Calculated properties

orthorhombic PdCuSn4 (Fmmm), neutral tin-site vacancy, 24 atoms per supercell, pure elements as reference | PET-MAD-S 1.6 (machine-learned potential) | defect formation energy: 0.23 eV
monoclinic Nb2W3Mo6 (C2/m) | PET-OMAD-S (machine-learned potential) | cell volume per atom: 15.8 Å³/atom
CdI2-type hafnium disulfide, magnesium on the hafnium site, 1/9 substitution | rVV10 | ΔE_sub: 3.43 eV
tetragonal TbAgTe2(100) (P-421m), t_film = 3.5 Å | DFT (r2SCAN) (remark: not the ground state) | EA: 5.04 eV